| compound | symmetry | system | functional | volume [Å³/atom] |
|---|---|---|---|---|
| tetragonal magnesium acetylide (MgC2) | P42/mnm, no. 136 | +1.5% (110) biaxial strain | PBEsol | 12.9 |
| Cs3NaS4 | Immm | - | PBEsol | 33.6 |
| tetragonal TiCr2Co9 | P4/mmm, no. 123 | - | r²SCAN | 10.5 |
| monoclinic Sn5CdTe6 | C2/m, no. 12 | +1% axial strain in the [010] direction | SG4 | 30.0 |